Calculated properties

| crystal | system | method | remark | minimum of the two new Ge-F bond lengths in the product [Å] | longer new Ge-F bond, product-state length [Å] |
|---|---|---|---|---|---|
| Si<sub>0.5</sub>Ge<sub>0.5</sub>(100)-2×1 with one F saturating the dangling bond of each dimer atom | etch step (*Ge)(*Si)GeF2 + F2(g) → (*Si)GeF3 + *GeF (F2 breaking the Ge-Ge back bond; once the site has reacted with 1 F2), reactive Ge, pre-reaction bond lengths F 1.72, F 1.78, Si 2.40, Ge 2.43 Å, 2.43 Å bond broken, 1.22 nm² supercell | r²SCAN+rVV10 | one random arrangement of the alloy | 1.77 | 1.86 |